## Ti2HfSi6 (space group C222)
PBEsol+DMFT results
maximum PM-phase persistent d-shell moment: 0.053 μB
largest instantaneous d-shell moment m_inst: 1.627 μB
m*/m_band: 1.072

## Sn2Nb (space group I4/mcm)
PBEsol+DMFT results
maximum PM-phase persistent d-shell moment: 0.157 μB
largest instantaneous d-shell moment m_inst: 1.748 μB
m*/m_band: 1.101

## CuLiPd6Pt4 (space group I4/mmm)
PBEsol+DMFT results
maximum PM-phase persistent d-shell moment: 0.118 μB
largest instantaneous d-shell moment m_inst: 0.786 μB
m*/m_band: 1.067

## Al6Ti3Zr2Hf (space group C2/m)
PBEsol+DMFT results
maximum PM-phase persistent d-shell moment: 0.317 μB
largest instantaneous d-shell moment m_inst: 1.649 μB
m*/m_band: 1.201

## CoCs2S2F (space group P-3m1), uniaxially strained by +0.75% along [0001]
PBEsol+DMFT results
maximum PM-phase persistent d-shell moment: 0.043 μB
largest instantaneous d-shell moment m_inst: 1.317 μB

## ZrNiSi (space group P4/nmm)
PBEsol+DMFT results
maximum PM-phase persistent d-shell moment: 0.107 μB
largest instantaneous d-shell moment m_inst: 1.000 μB
m*/m_band: 1.228

## SnV2TiS8 (space group P2/m)
PBEsol+DMFT results
maximum PM-phase persistent d-shell moment: 0.810 μB
largest instantaneous d-shell moment m_inst: 1.892 μB
m*/m_band: 1.709

## Pd2YAs2 (space group P-3m1)
PBEsol+DMFT results
maximum PM-phase persistent d-shell moment: 0.037 μB
largest instantaneous d-shell moment m_inst: 0.802 μB
m*/m_band: 1.029

## RuWSi2 (space group P-6m2)
PBEsol+DMFT results
maximum PM-phase persistent d-shell moment: 0.095 μB
largest instantaneous d-shell moment m_inst: 1.417 μB
m*/m_band: 1.073

## D019 Ir3Mo
PBEsol+DMFT results
maximum PM-phase persistent d-shell moment: 0.064 μB
largest instantaneous d-shell moment m_inst: 1.756 μB
m*/m_band: 1.034

## Ti2SSeTe2 (space group P3m1)
PBEsol+DMFT results
maximum PM-phase persistent d-shell moment: 0.189 μB
largest instantaneous d-shell moment m_inst: 1.567 μB
m*/m_band: 1.143

## Ni2SnO4 (space group Fd-3m)
PBEsol+DMFT results
remark: not the ground state
maximum PM-phase persistent d-shell moment: 1.868 μB
largest instantaneous d-shell moment m_inst: 1.904 μB

## NiB4 (space group R-3m), -1% biaxial strain in the (0001) plane
PBEsol+DMFT results
maximum PM-phase persistent d-shell moment: 0.000 μB
largest instantaneous d-shell moment m_inst: 1.048 μB
m*/m_band: 1.060

## CuPd2Sc3 (space group P4/mmm)
PBEsol+DMFT results
maximum PM-phase persistent d-shell moment: 0.006 μB
largest instantaneous d-shell moment m_inst: 0.738 μB
m*/m_band: 1.003

## L12 Mn3Ge, uniaxially strained by -2.4% along [001]
PBEsol+DMFT results
maximum PM-phase persistent d-shell moment: 2.862 μB
largest instantaneous d-shell moment m_inst: 3.213 μB

## RhCdTlCl6 (space group P312)
PBEsol+DMFT results
maximum PM-phase persistent d-shell moment: 0.022 μB
largest instantaneous d-shell moment m_inst: 1.092 μB